DFT results

| compound | system | functional | remark | result |
|---|---|---|---|---|
| OH-terminated α-cristobalite SiO2(101) with 4.9 single Si-OH groups per nm² | band of the Ru-C stretch of CH bonded to two C and Ru (one mode per cell) at the reacting site before the step O-Ru(C5H5)* + HCOOH → O-Ru(O2CH)* + CpH (earlier: RuCp2 binds at O-H and loses Cp as CpH), 1.6 nm² cell | PBEsol | not checked against measurements; less sure, as it couples to atoms that were held; rough, from few k-points | infrared intensity per cell, sum of the two in-plane polarizations 2.8 km/mol |
| Mo (bcc) sigma-5 (210)[001] symmetric tilt boundary containing Pb | one solute atom per 0.89 nm² | r2SCAN | only its sign was checked against measurements | change in Griffith work of interfacial separation per solute atom (Rice-Wang, negative if embrittling), solute kept at the site where cleavage finds it -1.94 eV; work of separation with solute minus that without, per area (solute not moved to another surface site after cleavage) -0.35 J/m² |